| Crystal | Space group | Case | Method | Remark | Result |
|---|---|---|---|---|---|
| Al3P2As | P3m1 | (0001)-plane biaxial strain: +2.4% | LDA | - | CBM effective mass 0.32 m₀ |
| SnSi2 | P6/mmm | - | rSCAN | - | DOS(EF) 0.565 states/eV per atom |
| cubic CsO4Cl | - | - | LDA | without LO-TO splitting | highest-frequency Γ mode without LO–TO splitting 1096 cm⁻¹ |
| Al4Cu3NiTi4 | Pm | (001)-plane biaxial strain: +1.5% | PBE | - | maximum first-shell Cu–neighbour separation r_max 2.936 angstrom; strain component in the direction normal to (001) -0.888 % |
| Hg5S2Se2Te | I-4m2 | Imm2 order with 57% unlike pairs | TPSS | doubtful: it includes the strain energy of another functional's geometry | configurational energy relative to the ordered Imm2 structure containing 29% unlike pairs -1.043 meV atom⁻¹ |
| GeTeO4 | Cmmm | - | PBE | - | cell volume per atom 12 Å³/atom |
| Al2GaInN4 | P3m1 | - | PBEsol | - | frequency of the lowest Γ-point optical mode (negative values denote imaginary frequencies) 83.15 cm⁻¹ |
| CuCd2MgO4 | P3m1 | - | PBE | - | calculated density 5.460 g cm⁻³; mean nearest-neighbour distance 2.042 angstrom; unit-cell parameter a 3.428 angstrom; lattice parameter c 11.26 angstrom; average distance from the Cu site to its 4 nearest neighbors 2.019 angstrom |